## intermetallic Al₃Hf (space group I4/mmm, No. 139), D022 structure
PBEsol + non-self-consistent spin-orbit coupling on rescaled r²SCAN geometries results
remark: not checked against measurements
bulk ballistic G/A along [100] (T = 300 K): 0.514 ×10¹⁵ S/m²

## Ni2Al3 (space group P-3m1)
PBEsol on rescaled r²SCAN geometries results
remark: not checked against measurements
bulk ballistic G/A along [2-1-10] (T = 300 K): 0.596 ×10¹⁵ S/m²

## ditungsten nitride (space group I4₁/amd, No. 141)
RPBE on rescaled r²SCAN geometries results
remark: not checked against measurements
bulk ballistic G/A along [010] (T = 300 K): 0.883 ×10¹⁵ S/m²

## triniobium aluminide (space group Pm-3n, No. 223)
r²SCAN results
remark: not checked against measurements
bulk ballistic G/A along [110] (T = 300 K): 1.00 ×10¹⁵ S/m²

## diplatinum silicide (space group I4/mmm, No. 139)
PBEsol + non-self-consistent spin-orbit coupling on rescaled r²SCAN geometries results
remark: not checked against measurements
bulk ballistic G/A along [010] (T = 300 K): 0.480 ×10¹⁵ S/m²

## intermetallic Al₂Sc (space group Fd-3m, No. 227)
PBEsol on rescaled r²SCAN geometries results
remark: not checked against measurements
bulk ballistic G/A along [1-10] (T = 300 K): 0.545 ×10¹⁵ S/m²